Simulation summary

Within DFT (PBEsol), B3 ZnO (+1.2% strain applied along the [110] axis) is found to have a bulk modulus K of 145 GPa. Experiment gives unstrained ZnO (wurtzite, P63mc) a bulk modulus of 144 GPa (Voigt average from measured single-crystal stiffnesses). Zn2SSe (space group P-4m2) (+1.5% biaxial strain in the (001) plane) was studied in DFT (PBEsol), where its bulk modulus K equals 69 GPa. ordered Si$_{0.5}$Ge$_{0.5}$ (space group P3m1, No. 156) was studied in PET-OMAD-S (machine-learned potential), where its bulk modulus K equals 76 GPa. K$_2$AuP (space group Cmcm, No. 63) was studied in DFT (PBEsol), where its bulk modulus K equals 25 GPa.